Calculated properties

In dangling bond (backed by two P and one O) with Si in place of the In near the interface of Al2O3 on In-terminated InP(001), 0.3 Å into the InP from interface 2, the lower cation-terminated (001) face of InP against Al2O3 by HISS (remark: one site in one model; shallow levels aren't counted; the defect moves or rebonds away from this site) -> equilibrium trap charge state with the Fermi level at Ev of InP 2 e, stable charge state for the Fermi level at the InP conduction band minimum 1 e